Calculated properties

Crystal & Symmetry & Method & Remark & Result \\
\hline
Bi$_{4}$Po$_{2}$O$_{9}$Br$_{2}$ & P4mm & r2SCAN + spin-orbit coupling & - & valence spin splitting 1 meV; conduction spin splitting 1 meV; conduction spin splitting coefficient α 0.12 eV Å \\
InAs$_{2}$Se$_{6}$ & C2/c & r2SCAN+rVV10 & - & shear modulus 8.3 GPa; Young's modulus 21.2 GPa; Poisson ratio 0.27; density 4.45 g/cm³; hydrostatic bulk modulus 10.9 GPa; universal anisotropy index 4.1 \\
Ga$_{2}$VCl$_{8}$ & C2/c & DFT-HSE06 & - & calculated least direct gap 3.85 eV \\
CaHfGeO$_{5}$ & C2/c & DFT-r2SCAN & - & mean Bader charge (Ca) 1.65 e; mean Bader charge (Hf) 2.75 e; mean Bader charge (Ge) 2.46 e; mean Bader charge (O) -1.37 e \\
Hg$_{2}$MoF$_{5}$ & C2/m & DFT-HSE06 & - & sizes of the largest moments within atomic spheres (Mo) 1.12 μB \\
Hf$_{3}$ZrZn$_{2}$ & P4/mmm & DFT-r2SCAN & metallic, and in good metals electrons carry most of the heat & bulk over shear modulus 2.16; longitudinal sound speed 4.15 km/s; transverse sound speed 2.22 km/s; mean sound speed 2.48 km/s; Debye temperature 274 K; minimum lattice thermal conductivity 0.66 W/(m K) \\
CdBr$_{2}$·2H$_{2}$O & C2/m & r2SCAN+rVV10 & - & volume 15 Å³/atom \\
LaAgSbF & P4/nmm & DFT-r2SCAN & - & calculated band gap 0.1 eV \\
GeNb$_{3}$O$_{6}$ & P6$_{3}$/mcm & DFT-r2SCAN & - & elastic constant (C11) 359 GPa; elastic constant (C12) 108 GPa; elastic constant (C13) 30.3 GPa; elastic constant (C33) 180 GPa; elastic constant (C44) 17.4 GPa \\
MgIr$_{2}$Al$_{3}$ & Cmmm & DFT-r2SCAN & - & mean Bader charge (Mg) 1.53 e; mean Bader charge (Ir) -3.69 e; mean Bader charge (Al) 1.95 e \\
La$_{3}$Ag & P4/mmm & DFT-r2SCAN & - & width of hyperbolic range 0.00 eV; mean interband ε2 from 800 to 2500 nm 46 \\
BaSi$_{2}$O$_{2}$N$_{2}$ & Cmc2$_{1}$ & DFT-r2SCAN & - & electrons per atom (filled shells, N 2p) 4.6; band centre from the valence band top (filled shells, N 2p) -3.38 eV \\
CuSc$_{2}$SbO$_{6}$ & R3 & r2SCAN + spin-orbit coupling & - & valence spin splitting 15 meV; valence spin splitting coefficient α 0.11 eV Å; conduction spin splitting 0.00 meV \\
ScMg5Rh6 & Cmmm & DFT-r2SCAN & - & nearest neighbours (Mg–Rh) 2.67 Å; nearest neighbours (Sc–Rh) 2.69 Å \\
KCrGeS3 & P21/m & DFT-r2SCAN & - & nearest neighbours (Ge–S) 2.31 Å; nearest neighbours (Cr–S) 2.38 Å; nearest neighbours (K–S) 3.18 Å \\
Sc5SnSe4 & I4/m & DFT-r2SCAN & - & states at Fermi level with spin-orbit coupling 0.48 per eV per atom \\